Calculations on Au2Ga2S3Se (P3m1) (at 3 GPa) with rVV10 yield a calculated band gap of 0.00 eV.